DFT results

DFT (PBE) gives the (001) diamond cubic Si surface (Fd-3m, No. 227) (H-capped slab of thickness 20.5 Å) a z_max − z_min of the non-H nuclei in the slab of 19.10 Å and a closest contact distance among atoms other than hydrogen of 2.356 Å.

DFT (PBEsol) gives the (100) orthorhombic SiGe surface (Imm2, No. 44) (H-capped slab of thickness 7.9 Å) a z_max − z_min of the non-H nuclei in the slab of 5.847 Å and a closest contact distance among atoms other than hydrogen of 2.342 Å.

DFT (PBE) gives the (0001) lonsdaleite-type Sn surface (H-capped slab of thickness 7.7 Å) a z_max − z_min of the non-H nuclei in the slab of 4.684 Å and a closest contact distance among atoms other than hydrogen of 2.857 Å.

DFT (PBEsol) predicts that the (0001) 4H-Ge surface (P63/mmc, No. 194) (H-capped slab of thickness 13.1 Å) has a z_max − z_min of the non-H nuclei in the slab of 10.58 Å and a closest contact distance among atoms other than hydrogen of 2.446 Å.